α-cristobalite SiO2(101) with 4.9 single silanols per nm², reaction O-CrO2Cl* + H2O → O-CrO2(OH)* + HCl (co-reactant's ligand exchange; following O-H* + CrO2Cl2 → O-CrO2Cl* + HCl; the grafted Cr is bonded to one O of the surface), 1.63 nm² cell
functional: transition-state theory on ωB97M-V//r2SCAN+rVV10
remark: r2SCAN+rVV10 missed its lab check on barriers; the products lie above the transition state
log₁₀ of the rate of crossing the barrier from the gas, per free site, in s⁻¹, at p = 1 Torr and T = 100 °C: -0.4
log₁₀ of the rate of crossing the barrier from the gas, per free site, in s⁻¹, at p = 1 Torr and T = 200 °C: 0.2
log₁₀ of the rate of crossing the barrier from the gas, per free site, in s⁻¹, at p = 1 Torr and T = 300 °C: 0.7
log₁₀ of the rate of crossing the barrier from the gas, per free site, in s⁻¹, at p = 1 Torr and T = 400 °C: 1.0
base-10 logarithm of the rate constant (s⁻¹) at 100 °C, with the adsorbed state as the initial state: 3.1
base-10 logarithm of the rate constant (s⁻¹) at 200 °C, with the adsorbed state as the initial state: 5.2